First-principles data

When the TS of the ligand exchange Ir(CH$_3$)$_3$F$_3$(g) + Al(CH$_3$)$_3$(g) → Ir(CH$_3$)$_4$F$_2$(g) + Al(CH$_3$)$_2$F(g) (doublet-state reaction) is calculated with ωB97X-D3(BJ), the Al-F distance (forming bond) is 1.90 Å and the Al-F Mayer bond order (forming bond) is 0.44.
We ran ωB97X-D3(BJ) on the entrance-channel complex of the gas-phase WOF$_4$ + Al(C$_2$H$_5$)$_3$ → WO(C$_2$H$_5$)F$_3$ + Al(C$_2$H$_5$)$_2$F exchange reaction (S = 0) and found that its Al-F distance (bond that the reaction forms) is 2.10 Å and its Al-F Mayer bond order (bond that the reaction forms) is 0.21.
We ran ωB97X-D3(BJ) on the gas-phase protolysis AlCl2F + HF → AlClF2 + HCl and found that its Al-F distance (new bond in the first product) is 1.64 Å, its Al-F Mayer bond order (new bond in the first product) is 1.15, its Hirshfeld charge on the Al in the first product is 0.75 e, its H-Cl distance (new bond in the second product) is 1.28 Å and its H-Cl Mayer bond order (new bond in the second product) is 0.99.